Task: estimate the transition-state theory on HSE06-D3(BJ)//r2SCAN+rVV10 result for the reaction O-HfI3* + H2O → O-HfI2(OH)* + HI (co-reactant's ligand exchange; following O-H* + HfI4 → O-HfI3* + HI; the grafted Hf is bonded to two O and one OH of the surface) on hydroxylated monoclinic HfO2(-111), with 2.3 terminal OH and 2.3 bridging OH per nm² (1.31 nm² cell) (remark: r2SCAN+rVV10 missed its lab check on barriers; the barrier may be largely the molecule's release from another site; the products lie above the transition state).
Answer: log10 of the rate constant in s⁻¹ from the adsorbed state at 100 °C -4.0, log10 of the rate constant in s⁻¹ from the adsorbed state at 200 °C -0.3, log10 of the rate constant in s⁻¹ from the adsorbed state at 300 °C 2.1 and log10 of the rate constant in s⁻¹ from the adsorbed state at 400 °C 3.9

Task: estimate the transition-state theory on ωB97M-V//r2SCAN+rVV10 result for the reaction H* + H* → H2(g) (recombinative desorption; both atoms leave one Ge atom) with both atoms from the first of two neighbouring top atoms that aren't dimerised (GeH-H and GeH-H) on H-passivated Si(001)-(2×1) (2.36 nm² cell) (remark: r2SCAN+rVV10 missed its lab check on barriers).
Answer: base-10 logarithm of the barrier-crossing rate constant in s⁻¹ at 400 °C 0.7, base-10 logarithm of the barrier-crossing rate constant in s⁻¹ at 600 °C 3.7, base-10 logarithm of the barrier-crossing rate constant in s⁻¹ at 800 °C 5.6 and base-10 logarithm of the barrier-crossing rate constant in s⁻¹ at 1000 °C 6.9